Simulation summary

Calculations on SiC (silicon carbide) (Pmm2, no. 25) with r²SCAN yield a density of states within about 0.2 eV of the Fermi level of 0.138 states/eV per atom.

Calculations on Ni2Al (P-3m1, no. 164) (+2% biaxial strain parallel to (11-20)) with LDA yield a density of states within about 0.2 eV of the Fermi level of 0.520 states/eV per atom, an energy relative to the unstrained cell of 9.557 meV/atom and a mean in-plane stress, positive in tension of 6.796 GPa.

With PBEsol, we obtain for AuAg3 (R-3m, no. 166) a density of states within about 0.2 eV of the Fermi level of 0.269 states/eV per atom and a mean Fermi velocity of 12.99 10⁵ m/s.

With PBE, we obtain for Cr3Si-type Nb3Rh (uniaxial strain ε = +3% along [110]) a density of states within about 0.2 eV of the Fermi level of 0.786 states/eV per atom, an energy relative to the unstrained cell of 8.816 meV/atom and a uniaxial stress, positive in tension of 5.735 GPa.

Calculations on CrPtS4 (P2/m, no. 10) (+2% biaxial strain parallel to (100)) with rVV10 yield a density of states within about 0.2 eV of the Fermi level of 0.435 states/eV per atom, a spin polarisation near the Fermi level of 35.72 %, a largest spin moment on one atom of 2.422 μB, an energy relative to the unstrained cell of 6.882 meV/atom and a mean in-plane stress, positive in tension of 3.011 GPa.

With PBE, we obtain for Li2AuSb (F-43m, no. 216) a density of states within about 0.2 eV of the Fermi level of 0.079 states/eV per atom.

With WC, we obtain for VNbC2 (P-6m2, no. 187) a density of states within about 0.2 eV of the Fermi level of 0.589 states/eV per atom and a mean Fermi velocity of 4.332 10⁵ m/s.

With r²SCAN, we obtain for RuAl4 (C2/m, no. 12) (10 GPa) a density of states within about 0.2 eV of the Fermi level of 0.267 states/eV per atom.

With LDA, we obtain for a 2D slab of ordered Hf0.5Zr0.5BiBr (under an in-plane biaxial strain of +1.5%) a density of states within about 0.2 eV of the Fermi level of 0.515 states/eV per atom.

Calculations on Hf2Au (I4/mmm, no. 139) (+3% biaxial strain parallel to (001)) with revPBE yield a density of states within about 0.2 eV of the Fermi level of 0.471 states/eV per atom, a mean Fermi velocity of 3.951 10⁵ m/s, an energy relative to the unstrained cell of 17.57 meV/atom and a mean in-plane stress, positive in tension of 4.356 GPa.

In the lab, unstrained CrTe (NiAs type, P63/mmc) shows an ordered moment of 2.45 μB (for Cr). Calculations on NiAs-type CrTe (P63/mmc) (-1% biaxial strain in the (0001) plane) with r²SCAN (remark: not the ground state) yield a density of states within about 0.2 eV of the Fermi level of 1.119 states/eV per atom, a mean Fermi velocity of 3.061 10⁵ m/s and a largest spin moment on one atom of 3.705 μB.

With r²SCAN, we obtain for AgCu2Sn (P-6m2) (+1.6% biaxial strain in the (0001) plane, other dimensions held) a density of states within about 0.2 eV of the Fermi level of 0.404 states/eV per atom, a mean Fermi velocity of 9.588 10⁵ m/s, an energy relative to the unstrained cell of 4.951 meV/atom and a mean in-plane stress, positive in tension of 2.963 GPa.